Calculated properties

P21/c-phase Hf$_{0.5}$Zr$_{0.5}$O$_2$ with an uncompensated oxygen-vacancy concentration of 1.56% of oxygen sites (film constrained in plane to the (001) net of the polar phase, biaxially strained by 0%, own lowest-energy orientation, alloy modeled by one Hf$_{16}$Zr$_{16}$O$_{63}$ SQS) was studied in HSE06 on r²SCAN+rVV10 geometries (remark: not checked against measurements), where its ΔE vs. polar Pca21 film equals -50.3 meV per formula unit.